DFT-PBEsol gives a gallium atom occupying a cadmium lattice site (GaCd) (site 2 of 3) in Cd₃PI₃ [Pm] (sublattice concentration 1/12) a total magnetic moment per cell of 0.926 Bohr magnetons and a maximum spin magnetic moment on a single atom of 0.211 Bohr magnetons. DFT (LDA) predicts that a niobium atom occupying an aluminum lattice site (NbAl) in rhombohedral lanthanum aluminate [R3̄c] (sublattice concentration 1/8) has a total magnetic moment per cell of 2 Bohr magnetons and a maximum spin magnetic moment on a single atom of 0.684 Bohr magnetons. DFT-r2SCAN predicts that a boron atom occupying a germanium lattice site (BGe) in calcium orthogermanate [Fddd] (sublattice concentration 1/4) has a total magnetic moment per cell of 1 Bohr magnetons and a maximum spin magnetic moment on a single atom of 0.194 Bohr magnetons. DFT (LDA) gives an iodine atom occupying a selenium lattice site (ISe) in La₂OSeF₂ [R3̄m] (sublattice concentration 1/6) (remark: doubtful) a total magnetic moment per cell of 0.000 Bohr magnetons and a maximum spin magnetic moment on a single atom of 0.000 Bohr magnetons. SCAN predicts that a mercury atom occupying a lithium lattice site (HgLi) (next to 6 Cl) in ordered LiCl₀.₇₅Br₀.₂₅ [Pm3̄m] (sublattice concentration 1/16) has a total magnetic moment per cell of 1 Bohr magnetons and a maximum spin magnetic moment on a single atom of 0.446 Bohr magnetons. DFT-HSE06 predicts that an yttrium atom occupying a niobium lattice site (YNb) in cubic double perovskite strontium aluminum niobate (sublattice concentration 1/4) (remark: doubtful) has a total magnetic moment per cell of 0.500 Bohr magnetons and a maximum spin magnetic moment on a single atom of 0.067 Bohr magnetons. DFT-PBEsol gives the neutral aluminum vacancy (VAl) (site 3 of 3) in ordered Sc₀.₃₇₅Ga₀.₂₅Al₀.₃₇₅N [P3m1] (64-site supercell) (remark: doubtful: the moment doesn't fit the electron count, so bands are partly filled on this k-mesh) a total magnetic moment per cell of 1.969 Bohr magnetons and a maximum spin magnetic moment on a single atom of 0.410 Bohr magnetons. DFT-r2SCAN predicts that a ruthenium atom occupying a silver lattice site (RuAg) (site 2 of 2) in Ag₂ZnSiO₄ [Pc] (dopant: Ru, 25%) has a total magnetic moment per cell of 3 Bohr magnetons. rVV10 gives Hg substituting for In in CaInCl3 [Cmcm] (1 in 6) a total magnetic moment per cell of 1 Bohr magnetons and a maximum spin magnetic moment on a single atom of 0.442 Bohr magnetons. DFT-PBEsol predicts that a silver atom occupying a strontium lattice site (AgSr) in Ba₂SrTeO₆ [R3̄] (sublattice concentration 1/4) has a total magnetic moment per cell of 1 Bohr magnetons and a maximum spin magnetic moment on a single atom of 0.344 Bohr magnetons. optB88-vdW gives a tin atom occupying a phosphorus lattice site (SnP) in Zn₄P₆N₁₂S [I4̄3m] (sublattice concentration 1/12) a total magnetic moment per cell of 1 Bohr magnetons and a maximum spin magnetic moment on a single atom of 0.088 Bohr magnetons. r2SCAN+rVV10 predicts that a bismuth atom occupying a calcium lattice site (BiCa) in CaCrF₆ [R3̄] (sublattice concentration 1/4) has a total magnetic moment per cell of 9 Bohr magnetons and a maximum spin magnetic moment on a single atom of 1.982 Bohr magnetons. DFT-PBEsol gives a nitrogen atom occupying an oxygen lattice site (NO) (next to 1 P) in serrabrancaite (H₂MnPO₅) (sublattice concentration 1/20) (remark: not the ground state) a total magnetic moment per cell of 15 Bohr magnetons and a maximum spin magnetic moment on a single atom of 3.321 Bohr magnetons. vdW-DF-cx gives the neutral germanium vacancy (VGe) (site 2 of 5) in Ti₅Pt₄NiGe₅ [Cm] (45-site supercell) (remark: doubtful: the moment doesn't fit the electron count, so bands are partly filled on this k-mesh) a total magnetic moment per cell of 0.876 Bohr magnetons and a maximum spin magnetic moment on a single atom of 0.124 Bohr magnetons. r2SCAN+rVV10 gives a chlorine atom occupying an oxygen lattice site (ClO) (site 2 of 3) in La₂WO₆ [P2₁/c] (dopant: Cl, 8.33%) a total magnetic moment per cell of 1 Bohr magnetons. N12 predicts that an yttrium atom occupying a gadolinium lattice site (Y_Gd) in zircon-type gadolinium vanadate (sublattice concentration 1/6) has a total magnetic moment per cell of 35 Bohr magnetons and a maximum spin magnetic moment on a single atom of 6.752 Bohr magnetons.